Computed values

La4SiGeBr4 in P2/m by rev-vdW-DF2 => average nearest-neighbor distance around Si (CN = 6) 3.049 angstrom, average nearest-neighbor distance around Ge (CN = 6) 3.054 angstrom
HfTa2NbC4 in R3m by LDA => density of states within about 0.2 eV of the Fermi energy 0.297 states/eV per atom
monoclinic MgHgSe2 in P21/m, neutral interstitial mercury (Hg_i), 32-atom supercell by DD-r2SCANH => calculated largest gap near EF 1.017 eV, calculated HOMO-LUMO gap 1.017 eV
tetragonal MgZr2Mo in P4/mmm, neutral molybdenum-on-magnesium antisite (MoMg), 32-site supercell, all Δμ = 0 relative to the elemental phases by r2SCAN+SOC (remark: doubtful: it includes the strain energy of another functional's geometry) => formation energy E_f 0.72 eV
tetragonal USiS in P4/nmm, neutral interstitial hydrogen (H_i), 24-site supercell, all Δμ = 0 relative to the elemental phases by r2SCAN (remark: doubtful: it includes the strain energy of another functional's geometry) => formation energy E_f -0.03 eV
Y5Pd4In in P4/mmm, (110) surface, 4.9 Å film by r2SCAN (remark: doubtful) => density of states within about 0.2 eV of the Fermi energy 0.622 states/eV per atom
Ba2DyNbO6 in Fm-3m, Mo substituting for Nb, 1 in 4 by PBEsol+DMFT => maximum PM-phase persistent d-shell moment 0.838 μB, largest instantaneous d-shell magnetic moment 1.608 μB
TaRu5Si4, (101) thin film, ~9 Å thick, indexed on the ordered crystal's axes, outermost Ru replaced by Co by PBEsol => mean distance to the closest neighbouring atom 2.425 angstrom, z_max − z_min of the atomic positions 7.585 angstrom, nearest-neighbour distance from a substitution site to the rest of the slab 2.329 angstrom
MnP-type MoAs by WC => formation energy -0.28 eV atom⁻¹
tetragonal Ti3Pd5 in P4/mmm, manganese on the titanium site (MnTi) (next to 9 Pd and 5 Ti), 1 in every 12 substituted by SevenNet-l3i5 (machine-learned potential) => substitution energy E_sub 0.89 eV
orthorhombic Y7Pt2Se2 in Imm2, neutral yttrium-site vacancy (VY) (next to 2 Pt and 2 Se), 33-site supercell, all Δμ = 0 relative to the elemental phases by PET-OMat-S (machine-learned potential) => formation energy E_f 2.11 eV
hexagonal SrAu2Ga in P63/mmc by r2SCAN => formation energy -0.62 eV atom⁻¹
monoclinic Zn3Mo2O9 in P21/m, beryllium on the zinc site (BeZn) (site 3 of 3), 1 in every 6 substituted by HSE06 => calculated largest gap near EF 4.898 eV, calculated HOMO-LUMO gap 4.898 eV
tetragonal TiPd3(100) surface in I4/mmm, 5.8 Å thick film by r2SCAN => mean distance to the closest neighbouring atom 2.662 angstrom, distance between the top and bottom atomic planes of the slab 3.976 angstrom, minimum distance between any two atoms 2.612 angstrom
tetragonal HfNiSi2(100) surface in P4/nmm, 3.7 Å thick film by r2SCAN => γ_surf 1.90 J/m^2
tetragonal Mg4Au5Cu in P4/mmm by PBEsol => density of states within about 0.4 eV of the Fermi energy 0.273 states/eV per atom